| Formula | Symmetry | Case | Functional | Remark | Surface energy [J/m2] |
|---|---|---|---|---|---|
| Sr2Mg2Cu3Zn12 | R-3m | (01-12) surface | r²SCAN | - | 0.98 |
| LaBi2Te4I(11-20) slab | P3m1, No. 156 | - | r2SCAN+rVV10 | - | 0.55 |
| HfO2 (hafnium dioxide) | Pbca, No. 61 | (011) facet | r²SCAN | - | 1.51 |
| Mg3As2 (trimagnesium diarsenide) | P42/nmc, No. 137 | (101) facet | r2SCAN+rVV10 | - | 0.67 |
| BeGaBO4 | I-4 | (101) surface | r²SCAN | may be polar | 1.67 |
| PH4Br (phosphonium bromide) | P4/nmm, No. 129 | (101) facet | r2SCAN+rVV10 | - | 0.34 |
| Li6Cd5SnSb4(310) slab | I-4, No. 82 | - | r2SCAN+rVV10 | - | 0.66 |
| NiAs-type PtSb | P63/mmc | (10-11) surface | r²SCAN | - | 0.78 |